HSE06 gives cubic Pd$_6$Mg$_2$B (Fm$\bar{3}$m, no. 225) a density of states within about 0.2 eV of the Fermi level of 0.173 states/eV per atom. r2SCAN predicts that Zr4RhMn (I422) has a density of states within about 0.2 eV of the Fermi level of 0.990 states/eV per atom. LDA predicts that ZrTiSe3Te (Cm) has a density of states within about 0.2 eV of the Fermi level of 0.241 states/eV per atom. PBEsol gives tetragonal GaNi$_3$ (I4/mmm, no. 139) (uniaxially strained by -1.5% along [110]) (remark: doubtful: the average over energy may be far from the value at the Fermi level itself, and can even change the other way) a density of states within about 0.2 eV of the Fermi level of 1.311 states/eV per atom. mBEEF gives hexagonal PtCoFe (P6$_3$/mmc, no. 194) (at 4.5 GPa) a density of states within about 0.2 eV of the Fermi level of 0.282 states/eV per atom, a spin polarisation near the Fermi level of -2.73 % and a largest spin moment on one atom of 3.035 μB. r2SCAN gives trigonal CdMg$_2$S$_2$Te (P3m1, no. 156) a density of states within about 0.2 eV of the Fermi level of 0.054 states/eV per atom. SCAN gives cubic VBaO$_3$ a density of states within about 0.2 eV of the Fermi level of 0.310 states/eV per atom, a spin polarisation near the Fermi level of 99.74 % and a largest spin moment on one atom of 1.042 μB. AM05 predicts that BaIn6Sn2 (P4/mmm) (remark: doubtful) has a density of states within about 0.2 eV of the Fermi level of 0.660 states/eV per atom. PBEsol predicts that tetragonal MoWLu$_2$ (P4mm, no. 99) has a density of states within about 0.2 eV of the Fermi level of 0.797 states/eV per atom and a mean Fermi velocity of 3.502 10⁵ m/s. r²SCAN+rVV10 gives cubic Fe$_3$Si (Fm$\bar{3}$m, no. 225) a density of states within about 0.2 eV of the Fermi level of 0.714 states/eV per atom, a mean Fermi velocity of 4.100 10⁵ m/s, a spin polarisation near the Fermi level of -42.06 % and a largest spin moment on one atom of 2.604 μB. In the lab, Fe3Si (Fm-3m) shows an ordered moment of 2.2 μB (DO3, for Fe, B site). r2SCAN predicts that orthorhombic AgSbTe$_2$ (Amm2, no. 38) has a density of states within about 0.2 eV of the Fermi level of 0.363 states/eV per atom and a mean Fermi velocity of 6.209 10⁵ m/s. TM predicts that Ca4Zn2N2BiSb (P4/mmm) (+4.5% shear strain between [001] and [110]) has a density of states within about 0.2 eV of the Fermi level of 0.097 states/eV per atom, an energy relative to the unstrained cell of 7.859 meV/atom and a shear stress of 2.784 GPa. PBEsol gives cubic Cu$_2$Ta (Fd$\bar{3}$m, no. 227) a density of states within about 0.2 eV of the Fermi level of 1.726 states/eV per atom. r2SCAN predicts that tetragonal Ga$_2$Hf$_2$Fe (P4/mbm, no. 127) has a density of states within about 0.2 eV of the Fermi level of 0.569 states/eV per atom, a spin polarisation near the Fermi level of -23.64 % and a largest spin moment on one atom of 2.571 μB. r2SCAN gives monoclinic Au$_2$TiHf (C2/m, no. 12) (uniaxially strained by +1.2% along [100]) a density of states within about 0.2 eV of the Fermi level of 0.472 states/eV per atom, a spin polarisation near the Fermi level of 17.62 %, a largest spin moment on one atom of 1.229 μB, an energy relative to the unstrained cell of 1.408 meV/atom and a uniaxial stress, positive in tension of 2.095 GPa. LDA predicts that TiSn (P63/mmc) has a density of states within about 0.2 eV of the Fermi level of 0.446 states/eV per atom. rVV10 predicts that NbWMoS6 (P3m1) has a density of states within about 0.2 eV of the Fermi level of 0.318 states/eV per atom, a shear modulus (Hill average) of 34.53 GPa, a Young's modulus (Hill average) of 86.43 GPa, an elastic constant C11 of 200.0 GPa, an elastic constant C12 of 59.03 GPa and an elastic constant C13 of 14.86 GPa. BEEF-vdW predicts that rhombohedral Ru$_4$Hf$_3$Sb (R$\bar{3}$m, no. 166) has a density of states within about 0.2 eV of the Fermi level of 0.860 states/eV per atom. r2SCAN predicts that cubic CoMo$_7$ (Im$\bar{3}$m, no. 229) has a density of states within about 0.2 eV of the Fermi level of 0.676 states/eV per atom, a spin polarisation near the Fermi level of 22.70 % and a largest spin moment on one atom of 1.836 μB. OFR2 predicts that orthorhombic CrVTi (Imma, no. 74) has a density of states within about 0.2 eV of the Fermi level of 0.970 states/eV per atom. LDA predicts that monoclinic Ti$_2$CoS$_4$ (C2/m, no. 12) (at 6 GPa) has a density of states within about 0.2 eV of the Fermi level of 0.569 states/eV per atom. TASK predicts that tetragonal BiCuSb (I4mm, no. 107) (cell parameters taken from CuInSb) has a density of states within about 0.2 eV of the Fermi level of 0.483 states/eV per atom. OFR2 gives orthorhombic PbV$_3$C (Cmcm, no. 63) (at 8 GPa) a density of states within about 0.2 eV of the Fermi level of 0.630 states/eV per atom. mBEEF gives ZrPt2SSe5 (P3m1) (on the lattice of VPt2SSe5) a density of states within about 0.2 eV of the Fermi level of 0.137 states/eV per atom.